crystal & symmetry & system & theory & valence band maximum below the vacuum level [eV] \\
\hline
LiSbO$_{2}$ & Pbcn & (100) surface & r2SCAN+rVV10 & 5.71 \\
Cs3InSbAs & Ima2 & (010) surface & r2SCAN+rVV10 & 2.22 \\
ZnTiMoO$_{6}$ & P-42$_{1}$m & (001) surface & DFT-r2SCAN & 6.01 \\
ordered Hg$_{0.5}$Cd$_{0.5}$Te & Cmmm & (110) surface & r2SCAN+rVV10 & 5.45 \\
Rb$_{2}$TiMo$_{3}$O$_{12}$ & C2 & (100) surface & DFT-r2SCAN & 7.02 \\
Mg(BF$_{4}$)$_{2}$ & P-3m1 & (0001) surface & DFT-r2SCAN & 11.23 \\
AlRe3O12 & Ia-3 & (100) surface & DFT-r2SCAN & 7.16 \\
tetragonal Pb$_{3}$O$_{4}$ & - & (110) surface & DFT-r2SCAN & 5.22 \\